{"compound": "Li2AgSbS4", "space_group": "I-4", "method": "r2SCAN shifted to the HSE06 gap", "computed onset above band gap [eV]": 0.03, "onset of direct absorption at 10 per μm [eV]": 2.84, "direct absorption at 589 nm [per μm]": 0.00, "efficiency of an ideal solar cell 0.5 μm thick by direct absorption [%]": 12.0}
{"compound": "RuRh2Ga3", "space_group": "P4/mmm", "method": "r2SCAN", "nearest neighbours (Ru–Ga) [Å]": 2.57, "nearest neighbours (Rh–Ga) [Å]": 2.59}
{"compound": "intermetallic CaAg11Al", "space_group": "C2/m", "method": "r2SCAN", "reflectance (450 nm) [%]": 77, "reflectance (550 nm) [%]": 82, "reflectance (633 nm) [%]": 83, "reflectance (650 nm) [%]": 84}
{"compound": "Rb6Br5F", "space_group": "C2/m", "method": "r2SCAN+rVV10", "mean Bader basin volume (Rb) [Å³]": 29.2, "mean Bader basin volume (Br) [Å³]": 47.4, "mean Bader basin volume (F) [Å³]": 22.8}